Computed values

PBEsol gives CaRuRhP2 (I-4m2, #119) an enthalpy of formation of -1.02 eV/atom. PET-OMat-S (machine-learned potential) gives ordered InAs0.4Sb0.6 (Imm2, #44) an enthalpy of formation of -0.15 eV/atom. RPA@r²SCAN predicts that V3ReW2P6 (P-31m) has an enthalpy of formation of -0.60 eV/atom. r2SCAN predicts that Sr2Li2SSeF2 (P4mm) has an enthalpy of formation of -2.76 eV/atom. r²SCAN+rVV10 gives TiZr3S5Se3 (P3m1, #156) an enthalpy of formation of -1.67 eV/atom. PET-OMat-S (machine-learned potential) gives La2CuGa (Pmm2) an enthalpy of formation of -0.35 eV/atom. r²SCAN+rVV10 gives NaYIn2Br6 (R3, #146) an enthalpy of formation of -1.68 eV/atom. HSE06 gives Pd5GaSe (P4/mmm, #123) (remark: doubtful: it includes the strain energy of another functional's geometry) an enthalpy of formation of -0.55 eV/atom.